r²SCAN+rVV10 gives a SbAsO$_{4}$(0 0 1) slab (space group P2$_{1}$/m) (Sb termination above 2 O) a change in distance of the outermost Sb atoms from the slab midplane on relaxation of -0.08 Å.
r²SCAN predicts that silicon on the hafnium site paired with a native oxygen interstitial in baddeleyite-type hafnia (remark: some electrons of Si_Hf–O_i(-4) may be the host's own; Si_Hf–O_i(-4) may not be converged) has a trap level E$_{t}$ − E$_{v}$ (4−/2−) of 4.61 eV.